Task: estimate the PET-OMAD-S (machine-learned potential) result for ZrVAg (P4/nmm).
Answer: lowest q = 0 optical phonon frequency ν_opt (minus sign if imaginary) 64.61 cm^-1

Q: What does DFT (r2SCAN) give for Ba₃Sc₂Cu₂O₅S₂ (I4/mmm) (-2.25% uniaxial strain along [001])?
A: The lowest q = 0 optical phonon frequency ν_opt (minus sign if imaginary) is 43.81 cm^-1, the mean high-frequency relative permittivity is 5.377 and the static refractive index n(0) averaged over directions is 2.319.

Task: estimate the DFT-PBEsol result for the beryllium tin lead phosphide Be₂SnPbP₄ (I4̄).
Answer: lowest q = 0 optical phonon frequency ν_opt (minus sign if imaginary) 81.54 cm^-1

Q: What does LDA+U give for the silver copper aluminum oxide AgCuAl₂O₄ (P6̄m2) (-2.4% biaxial strain in the (0001) plane)?
A: The lowest q = 0 optical phonon frequency ν_opt (minus sign if imaginary) is 59.07 cm^-1, the mean high-frequency relative permittivity is 5.491, the static refractive index n(0) averaged over directions is 2.343 and the birefringence Δn (ne − no) is -0.166.

Task: estimate the MACE-MPA-0 (machine-learned potential) result for the tantalum niobium titanium carbide TaNbTi₂C₂ (P3m1).
Answer: lowest q = 0 optical phonon frequency ν_opt (minus sign if imaginary) 48.42 cm^-1

Q: What does PET-OMat-S (machine-learned potential) give for the Zr-Ag-Ga compound ZrAgGa (F4̄3m)?
A: The lowest q = 0 optical phonon frequency ν_opt (minus sign if imaginary) is 160.5 cm^-1.

Task: estimate the DFT-PBEsol result for Ti₄Ru₄C₃N (I4mm).
Answer: lowest q = 0 optical phonon frequency ν_opt (minus sign if imaginary) 92.34 cm^-1

Q: What does hybrid DFT (HSE06) give for the Zr-Pd-Au compound ZrPd₂Au (I4/mmm)?
A: The lowest q = 0 optical phonon frequency ν_opt (minus sign if imaginary) is 121.0 cm^-1.

Q: What does DFT-PBEsol give for the Ti-Cu-Pt compound TiCu₂Pt (P4mm)?
A: The lowest q = 0 optical phonon frequency ν_opt (minus sign if imaginary) is 107.6 cm^-1.

Task: estimate the PET-OMat-S (machine-learned potential) result for the V-Pt-Ga compound VPtGa₂ (P4/mmm).
Answer: lowest q = 0 optical phonon frequency ν_opt (minus sign if imaginary) 51.20 cm^-1

Q: What does PET-MAD-S 1.6+D3(BJ) (machine-learned potential) give for the Li-Ba-Cu-Bi compound LiBa₂CuBi₂ (P6̄m2)?
A: The lowest q = 0 optical phonon frequency ν_opt (minus sign if imaginary) is 48.03 cm^-1.

Task: estimate the DFT-PBEsol result for famatinite Cu₃SbS₄ (+1.6% biaxial strain in the (100) plane).
Answer: lowest q = 0 optical phonon frequency ν_opt (minus sign if imaginary) 75.78 cm^-1

Q: What does DFT (r2SCAN) give for LaZrPd2Ge2 (P-3m1) (on the lattice of LaZrNi2Ge2)?
A: The lowest q = 0 optical phonon frequency ν_opt (minus sign if imaginary) is -89.25 cm^-1.

Q: What does DFT (r2SCAN) give for Mg₃Zn₃S₂Se₄ (Cm) (+1% uniaxial strain along [010])?
A: The lowest q = 0 optical phonon frequency ν_opt (minus sign if imaginary) is 54.72 cm^-1.

Task: estimate the SevenNet-0 (machine-learned potential) result for sodium hexafluoroniobate (Fm3̄m) (on the lattice of InNbF6).
Answer: lowest q = 0 optical phonon frequency ν_opt (minus sign if imaginary) -49.93 cm^-1

Task: estimate the DFT (r2SCAN) result for LiMgN3O6 (R3m).
Answer: lowest q = 0 optical phonon frequency ν_opt (minus sign if imaginary) 100.1 cm^-1, mean high-frequency relative permittivity 2.594, static refractive index n(0) averaged over directions 1.611 and birefringence Δn (ne − no) 0.133